compound; case; method; remark; result
amorphous In-Zn mixed oxide with a molar In-to-Zn ratio of 1:2; "O atom (bonded to 4 Zn; to 1 In and 3 Zn without the defect; 3.13 Å from the defect) at an O vacancy (charge +2; the missing O was bonded to 2 In and 2 Zn; nearest metals In at 2.4 Å, Zn at 2.5 Å, Zn at 2.7 Å, In at 2.8 Å and Zn at 2.9 Å)"; r²SCAN; "not checked against measurements; a learned potential made the glass; includes a lasting rearrangement of the glass; without the cell's charged background, about 0.2 eV higher per unit of positive charge; with the core hole its sign may differ"; "initial-state oxygen 1s core-electron binding energy minus its mean value in the film without defects 0.48 eV; defect-induced initial-state shift in the O 1s binding energy of the same atom 0.07 eV"
In-Ga-Zn oxide (amorphous, 2:3:1 metal atomic ratio); "O atom (bonded to 1 In, 1 Ga and 1 Zn; 3.01 Å from the defect) at an O vacancy (charge 0; the missing O was bonded to 3 In; nearest metals In at 1.4 Å, In at 2.1 Å, In at 2.2 Å, Ga at 3.1 Å and Zn at 3.3 Å)"; r²SCAN; "not checked against measurements; a learned potential made the glass; with the core hole its sign may differ"; "initial-state oxygen 1s core-electron binding energy minus its mean value in the film without defects -0.36 eV; defect-induced initial-state shift in the O 1s binding energy of the same atom -0.23 eV"
amorphous In-Ga mixed oxide with a molar In-to-Ga ratio of 1:5; "O atom (bonded to 3 Ga; 3.00 Å from the defect) at an O vacancy holding two H (charge 0; as two H on metals; the missing O was bonded to 1 In and 2 Ga; nearest metals Ga at 2.0 Å, In at 2.0 Å, Ga at 2.4 Å, Ga at 3.0 Å and Ga at 3.2 Å)"; r²SCAN; "not checked against measurements; a learned potential made the glass; with the core hole its sign may differ"; "initial-state oxygen 1s core-electron binding energy minus its mean value in the film without defects 0.37 eV; defect-induced initial-state shift in the O 1s binding energy of the same atom 0.30 eV"
amorphous Ga-Zn mixed oxide with a molar Ga-to-Zn ratio of 1:2; "O atom (neighbours Ga at 1.85 Å (which has 4 O), Ga at 1.88 Å (4 O), Zn at 1.97 Å (4 O); 2.4 Å from the defect) at interstitial H (charge -1; as H on metal; nearest metals Zn at 1.6 Å, Zn at 2.0 Å, Zn at 2.4 Å, Ga at 2.5 Å and Ga at 2.9 Å)"; r²SCAN; "not checked against measurements; a learned potential made the glass; usually not the lowest form at this charge; includes a lasting rearrangement of the glass; without the cell's charged background, about 0.2 eV higher per unit of positive charge; with the core hole its sign may differ"; "initial-state oxygen 1s core-electron binding energy minus its mean value in the film without defects -0.10 eV; defect-induced initial-state shift in the O 1s binding energy of the same atom -0.94 eV"
amorphous Ga-Zn oxide (Ga:Zn = 1:5); "O atom (of a hydroxyl; neighbours Zn at 1.97 Å (which has 4 O), Zn at 1.98 Å (4 O), Zn at 2.46 Å (5 O); H at 0.971 Å; 0.97 Å from the defect) at interstitial H (charge +1; as a hydroxyl; nearest metals Zn at 2.3 Å, Zn at 2.3 Å, Zn at 2.5 Å, Zn at 2.6 Å and Zn at 2.6 Å)"; r²SCAN; "not checked against measurements; a learned potential made the glass; without the cell's charged background, about 0.2 eV higher per unit of positive charge; with the core hole its sign may differ"; "initial-state oxygen 1s core-electron binding energy minus its mean value in the film without defects 0.47 eV; defect-induced initial-state shift in the O 1s binding energy of the same atom 1.04 eV"
Ga2O3 with an amorphous structure; "O atom (bonded to 3 Ga; 2.03 Å from the defect) at an O vacancy (charge 0; the missing O was bonded to 3 Ga; nearest metals Ga at 1.4 Å, Ga at 1.7 Å, Ga at 2.3 Å, Ga at 3.3 Å and Ga at 3.4 Å)"; r²SCAN; "not checked against measurements; a learned potential made the glass; includes a lasting rearrangement of the glass; with the core hole its sign may differ"; "initial-state oxygen 1s core-electron binding energy minus its mean value in the film without defects -0.41 eV; defect-induced initial-state shift in the O 1s binding energy of the same atom -0.18 eV"
amorphous In-Zn oxide (In:Zn = 2:1); "O atom (bonded to 3 In; 3.70 Å from the defect) at an O vacancy holding two H (charge 0; as two H on metals; the missing O was bonded to 4 In; nearest metals In at 1.9 Å, In at 2.1 Å, In at 2.4 Å, In at 2.6 Å and In at 3.4 Å)"; r²SCAN; "not checked against measurements; a learned potential made the glass; with the core hole its sign may differ"; "initial-state oxygen 1s core-electron binding energy minus its mean value in the film without defects -0.16 eV; defect-induced initial-state shift in the O 1s binding energy of the same atom 0.15 eV"
amorphous InGaZnO4; "O atom (bonded to 2 In and 2 Zn; 3.70 Å from the defect) at an O vacancy (charge +2; the missing O was bonded to 1 In and 2 Zn; nearest metals Zn at 2.0 Å, In at 2.2 Å, Zn at 2.4 Å, Ga at 2.7 Å and Ga at 2.7 Å)"; r²SCAN; "not checked against measurements; a learned potential made the glass; without the cell's charged background, about 0.2 eV higher per unit of positive charge; with the core hole its sign may differ"; "initial-state oxygen 1s core-electron binding energy minus its mean value in the film without defects -0.62 eV; defect-induced initial-state shift in the O 1s binding energy of the same atom -0.33 eV"
In-Ga-Zn oxide (amorphous, 2:1:3 metal atomic ratio); "O atom (bonded to 1 In, 2 Ga and 1 Zn; 3.03 Å from the defect) at an O vacancy holding one H (charge +1; as H on metal; the missing O was bonded to 3 In; nearest metals In at 2.1 Å, In at 2.2 Å, In at 2.6 Å, Ga at 2.7 Å and Ga at 3.2 Å)"; r²SCAN; "not checked against measurements; a learned potential made the glass; without the cell's charged background, about 0.2 eV higher per unit of positive charge; with the core hole its sign may differ"; "initial-state oxygen 1s core-electron binding energy minus its mean value in the film without defects 0.43 eV; defect-induced initial-state shift in the O 1s binding energy of the same atom 0.13 eV"
In-Ga-Zn oxide (amorphous, 3:1:1 metal atomic ratio); "O atom (bonded to 2 In and 1 Zn; 3.28 Å from the defect) at an O vacancy holding one H (charge +1; as H on metal; the missing O was bonded to 2 In and 2 Zn; nearest metals Zn at 1.9 Å, Zn at 1.9 Å, In at 2.1 Å, In at 2.5 Å and Zn at 3.7 Å)"; r²SCAN; "not checked against measurements; a learned potential made the glass; without the cell's charged background, about 0.2 eV higher per unit of positive charge; with the core hole its sign may differ"; "initial-state oxygen 1s core-electron binding energy minus its mean value in the film without defects -0.16 eV; defect-induced initial-state shift in the O 1s binding energy of the same atom -0.04 eV"
amorphous In-Zn mixed oxide with a molar In-to-Zn ratio of 1:5; "O atom (bonded to 2 In and 2 Zn; 3.92 Å from the defect) at interstitial H (charge +1; as a hydroxyl; nearest metals Zn at 2.3 Å, Zn at 2.4 Å, In at 2.5 Å, In at 2.7 Å and Zn at 2.9 Å)"; r²SCAN; "not checked against measurements; a learned potential made the glass; without the cell's charged background, about 0.2 eV higher per unit of positive charge; with the core hole its sign may differ"; "initial-state oxygen 1s core-electron binding energy minus its mean value in the film without defects 0.08 eV; defect-induced initial-state shift in the O 1s binding energy of the same atom 0.28 eV"
amorphous Ga-Zn oxide (Ga:Zn = 1:1); "O atom (bonded to 3 Ga; 3.63 Å from the defect) at interstitial H (charge +1; as a hydroxyl; nearest metals Ga at 2.4 Å, Zn at 2.6 Å, Zn at 2.6 Å, Ga at 2.6 Å and Zn at 2.7 Å)"; r²SCAN; "not checked against measurements; a learned potential made the glass; without the cell's charged background, about 0.2 eV higher per unit of positive charge; with the core hole its sign may differ"; "initial-state oxygen 1s core-electron binding energy minus its mean value in the film without defects 0.50 eV; defect-induced initial-state shift in the O 1s binding energy of the same atom 0.18 eV"
amorphous In-Zn oxide (In:Zn = 1:1); "O atom (bonded to 1 In and 3 Zn; 2.95 Å from the defect) at interstitial H (charge -1; as H on metal; nearest metals Zn at 1.6 Å, In at 2.0 Å, In at 2.7 Å, Zn at 2.7 Å and Zn at 2.8 Å)"; r²SCAN; "not checked against measurements; a learned potential made the glass; usually not the lowest form at this charge; includes a lasting rearrangement of the glass; without the cell's charged background, about 0.2 eV higher per unit of positive charge; with the core hole its sign may differ"; "initial-state oxygen 1s core-electron binding energy minus its mean value in the film without defects 0.25 eV; defect-induced initial-state shift in the O 1s binding energy of the same atom 0.35 eV"
amorphous In-Ga mixed oxide with a molar In-to-Ga ratio of 1:2; "O atom (bonded to 3 Ga; 2.48 Å from the defect) at interstitial H (charge +1; as a hydroxyl; nearest metals Ga at 2.3 Å, Ga at 2.4 Å, In at 2.8 Å, Ga at 3.0 Å and Ga at 3.0 Å)"; r²SCAN; "not checked against measurements; a learned potential made the glass; without the cell's charged background, about 0.2 eV higher per unit of positive charge; with the core hole its sign may differ"; "initial-state oxygen 1s core-electron binding energy minus its mean value in the film without defects -0.42 eV; defect-induced initial-state shift in the O 1s binding energy of the same atom 0.15 eV"
In-Ga-Zn oxide (amorphous, 1:2:1 metal atomic ratio); O atom (neighbours Ga at 1.84 Å (which has 4 O), Zn at 2.00 Å (4 O), In at 2.07 Å (6 O)), defect-free, melt-quenched sample 6; r²SCAN; "not checked against measurements; a learned potential made the glass"; initial-state oxygen 1s core-electron binding energy minus its mean value in the film without defects -0.18 eV
In-Ga-Zn oxide (amorphous, 1:3:6 metal atomic ratio); "O atom (bonded to 1 In, 1 Ga and 1 Zn; 2.86 Å from the defect) at an O vacancy holding one H (charge -1; as H on metal; the missing O was bonded to 4 Zn; nearest metals Zn at 1.6 Å, Zn at 1.8 Å, Zn at 1.8 Å, Zn at 2.3 Å and Zn at 3.1 Å)"; r²SCAN; "not checked against measurements; a learned potential made the glass; metals trap two of the electrons, and in HSE06 such forms are almost never as stable as charge +1; without the cell's charged background, about 0.2 eV higher per unit of positive charge; with the core hole its sign may differ"; "initial-state oxygen 1s core-electron binding energy minus its mean value in the film without defects 0.02 eV; defect-induced initial-state shift in the O 1s binding energy of the same atom -0.13 eV"
In-Ga-Zn oxide (amorphous, 1:4:1 metal atomic ratio); "O atom (bonded to 1 In and 3 Ga; 3.75 Å from the defect) at interstitial H (charge -1; as a hydroxyl; nearest metals Ga at 2.4 Å, Ga at 2.7 Å, In at 2.8 Å, In at 3.0 Å and Ga at 3.1 Å)"; r²SCAN; "not checked against measurements; a learned potential made the glass; metals trap two of the electrons, and in HSE06 such forms are almost never as stable as charge +1; without the cell's charged background, about 0.2 eV higher per unit of positive charge; with the core hole its sign may differ"; "initial-state oxygen 1s core-electron binding energy minus its mean value in the film without defects 0.03 eV; defect-induced initial-state shift in the O 1s binding energy of the same atom 0.05 eV"
amorphous In-Ga mixed oxide with a molar In-to-Ga ratio of 2:1; "O atom (bonded to 3 Ga; 2.95 Å from the defect) at an O vacancy holding two H (charge 0; as two H on metals; the missing O was bonded to 2 In and 2 Ga; nearest metals Ga at 2.0 Å, Ga at 2.0 Å, In at 2.6 Å, In at 2.6 Å and Ga at 3.5 Å)"; r²SCAN; "not checked against measurements; a learned potential made the glass; with the core hole its sign may differ"; "initial-state oxygen 1s core-electron binding energy minus its mean value in the film without defects 0.81 eV; defect-induced initial-state shift in the O 1s binding energy of the same atom -0.08 eV"
amorphous Ga-Zn mixed oxide with a molar Ga-to-Zn ratio of 5:1; "O atom (bonded to 3 Ga; 2.93 Å from the defect) at an O vacancy (charge +2; the missing O was bonded to 3 Ga; nearest metals Ga at 1.9 Å, Ga at 2.2 Å, Ga at 2.3 Å, Ga at 3.0 Å and Ga at 3.5 Å)"; r²SCAN; "not checked against measurements; a learned potential made the glass; without the cell's charged background, about 0.2 eV higher per unit of positive charge; with the core hole its sign may differ"; "initial-state oxygen 1s core-electron binding energy minus its mean value in the film without defects 0.04 eV; defect-induced initial-state shift in the O 1s binding energy of the same atom -0.06 eV"